Simulation summary

Calculations on Ca₂CdBi₂ in Cmc2₁ with r2SCAN meta-GGA yield an electron band mass of 0.05 m0.

With r2SCAN meta-GGA, we obtain for In₂Ga₃P₃O₃ in Pmm2 an electron band mass of 0.20 m0.

Calculations on LiZrPdGa in F-43m with r2SCAN meta-GGA yield an electron band mass of 1.14 m0.

Calculations on Sr₂HfS₄ in Pbam with r2SCAN+D3(BJ) yield an electron band mass of 0.59 m0.

Calculations on Ag₄Sn₂S₂Te₃Se in P1 with HISS yield an electron band mass of 0.14 m0.

With r2SCAN meta-GGA, we obtain for Ge5SSe3Te in R3m an electron band mass of 0.25 m0.

With TASK, we obtain for MgAl₂Se₂S₂ in P2 an electron band mass of 0.43 m0.

With SCAN, we obtain for Al2AsSb in Pmn21 an electron band mass of 0.34 m0.

Calculations on SrH₄O₂BrCl in Cm with HSEsol yield an electron band mass of 0.45 m0.

Calculations on Ba₃SrCd₂S₆ in Cm with vdW-DF yield an electron band mass of 0.29 m0.

With r2SCAN meta-GGA, we obtain for AgInC₄N₄ in P-43m an electron band mass of 2.58 m0.

With r2SCAN meta-GGA, we obtain for AgAuCuTaTe4 in P222 an electron band mass of 0.86 m0.